When Cl on O's site in amorphous InGaZnO4 (cooled at 270 K/ps) is calculated with HISS (remark: a learned potential made the glass; not checked against measurements; the sites that gave a value needn't be typical), the standard deviation over sites of the reaction energy of filling the O vacancy (from ½Cl2, charge 0 when empty and +1 when filled, Fermi level at the conduction band minimum) is 0.63 eV and the standard deviation over sites of the reaction energy of filling the O vacancy (from ½Cl2, charge +2 when empty and +1 when filled, Fermi level at the conduction band minimum) is 1.15 eV.

We ran DFT-HSE06 on F_O in amorphous In-Zn oxide (In:Zn = 1:2) (remark: a learned potential made the glass; not checked against measurements; the sites that gave a value needn't be typical) and found that its standard deviation over sites of the reaction energy of filling the O vacancy (from ½F2, charge 0 when empty and +1 when filled, Fermi level at the conduction band minimum) is 0.43 eV.

We ran DFT-HSE06 on Cl_O in amorphous In-Zn oxide (In:Zn = 2:1) (remark: a learned potential made the glass; not checked against measurements) and found that its standard deviation over sites of the reaction energy of filling the O vacancy (from ½Cl2, charge +2 when empty and +1 when filled, Fermi level at the conduction band minimum) is 0.94 eV.

We ran HISS on N on O's site in amorphous In-Ga-Zn oxide (In:Ga:Zn = 2:1:2) (remark: a learned potential made the glass; not checked against measurements, and a related check on crystals missed) and found that its standard deviation over sites of the reaction energy of filling the O vacancy (from ½N2, charge 0 when empty and -1 when filled, Fermi level at the conduction band minimum) is 0.55 eV and its standard deviation over sites of the reaction energy of filling the O vacancy (from ½N2, charge +2 when empty and -1 when filled, Fermi level at the conduction band minimum) is 0.90 eV.